r2SCAN predicts that Fe2CaSi2 (space group No. 139) has a silicon electric field gradient (V_zz) of 1.84 ×10²¹ V/m² and a Si quadrupolar asymmetry parameter η_Q of 0.03.

r2SCAN+U+rVV10 gives C3H11MnNO8P2 (space group P-1) a hull distance of 112 meV per atom and a theoretical density of 2.26 g/cc.

r2SCAN+U+rVV10 shifted to the HSE06 gap gives TlPbCrCl6 (space group P312) a lowest photon energy with direct absorption coefficient α_dir ≥ 1 μm⁻¹ of 3.16 eV, a calculated absorption onset relative to the band gap of 0.10 eV, a lowest photon energy with direct absorption coefficient α_dir ≥ 10 μm⁻¹ of 3.62 eV, an α at 589 nm (direct transitions only) of 0.00 per μm and an ideal solar conversion efficiency of a 0.5 micron thick PV cell without phonon-assisted absorption of 2.9 %.

GW (G₀W₀@r2SCAN) gives NaLi2AsO4 (space group Pmn21) a calculated min. direct gap of 7.93 eV, a quasiparticle renormalization factor Z at the VBM of 0.79, a quasiparticle weight at the conduction band minimum of 0.86, a calculated energy gap including spin-orbit interaction of 7.80 eV and a calculated lowest direct energy gap with spin–orbit effects of 7.93 eV.